Crystal; Space group; Method; Computed band gap [eV]; lab value
cubic bismuth oxide; I4̄3d; DD-r2SCANH with spin-orbit coupling; 4.6; Bi2O3 (phase not stated): band gap = 2.8 eV (300 K, direct)
monoclinic sodium tellurite; P2₁/c; HSE; 4.5; -